Task: estimate the EAM (force field) result for Fe2Pt3Al (Cmmm).
Answer: Voigt–Reuss–Hill shear modulus 58.43 GPa, aggregate Young's modulus Y (VRH) 160.3 GPa, ν_VRH 0.372, longitudinal wave velocity of the polycrystalline aggregate 4.401 km s⁻¹, speed of sound (shear waves, polycrystal) 1.986 km s⁻¹ and Debye temperature from elastic wave velocities 279.9 K

Task: estimate the DFT (PBEsol) result for Nb5Mo4Fe (P4/mmm).
Answer: enthalpy of formation -0.10 eV per atom

Q: What does r2SCAN meta-GGA give for a neutral Ge vacancy (next to 2 C) in Ge2C (P21) (Ge-rich environment, 24 atoms per supercell)?
A: The defect formation enthalpy ΔHf is 1.53 eV.

Q: What does HSE06 hybrid DFT give for the (010) surface of Cu2CdSiSSe3 (Cm) (4.0 Å film)?
A: The specific surface energy is 0.37 J/m^2.

Q: What does DFT (PBEsol) give for Ba2VSeS3 (P21)?
A: The DOS within ~0.4 eV of EF is 0.416 states/eV per atom, the near-EF spin polarization is 87.64 %, the largest atomic spin magnetic moment is 0.904 μB and the ΔH_mix relative to Ba2VS4 (P21/m) and Ba2VSe4 (P21/m) is 8.036 meV atom⁻¹.

Q: What does r2SCAN meta-GGA give for B20 PdAl?
A: The DOS within ~0.4 eV of EF is 0.261 states/eV per atom.

Q: What does DFT-LDA give for the (101) surface of AuGaSe2 (P42/m) (t_film = 13.2 Å) (remark: doubtful: it includes the strain energy of another functional's geometry)?
A: The specific surface energy is 0.31 J/m^2.

Q: What does HSE06 hybrid DFT give for a substitutional Zn impurity at the As site (next to 2 Hf and 4 La) in La4HfAs5 (I4) (substituted fraction x = 1/15)?
A: The DOS within ~0.4 eV of EF is 0.263 states/eV per atom.

Task: estimate the PET-MAD-S 1.6 (machine-learned potential) result for V2MoSi2 (P4/mbm).
Answer: enthalpy of formation -0.46 eV per atom

Q: What does HISS give for a neutral Ag interstitial in SrAg2BiF8 (P-1) (36-atom cell) (remark: doubtful: the average over energy may be far from the value at the Fermi level itself, and can even change the other way)?
A: The DOS within ~0.4 eV of EF is 0.356 states/eV per atom.

Task: estimate the HSE06 hybrid DFT result for GdScGe (I4/mmm) (remark: doubtful: it includes the strain energy of another functional's geometry).
Answer: enthalpy of formation -0.84 eV per atom

Q: What does DFT (PBEsol) give for Fe3Nb3SO11 (P1) (close pair) (remark: not the ground state)?
A: The net μ_spin per cell is 28 μB and the largest atomic spin magnetic moment is 3.732 μB.

Task: estimate the r2SCAN meta-GGA result for MgVRuCo (F-43m).
Answer: DOS within ~0.4 eV of EF 0.445 states/eV per atom

Q: What does HSE06 hybrid DFT give for the (10-11) surface of CaAg2S2 (P-3m1) (t_film = 9.5 Å)?
A: The calculated min. direct gap is 2.118 eV.

Task: estimate the vdW-DF2 result for a substitutional P impurity at the S site (site 2 of 3) in In6TeS3Se2 (P3m1) (substituted fraction x = 1/9) (remark: doubtful: it includes the strain energy of another functional's geometry).
Answer: ΔE_sub 1.61 eV

Task: estimate the PET-OMAD-S+D3(BJ) (machine-learned potential) result for ordered Zn2.5Cd0.5BeS2Te2 (Cm).
Answer: speed of sound (shear waves, polycrystal) 2.314 km s⁻¹ and Debye temperature from elastic wave velocities 275.3 K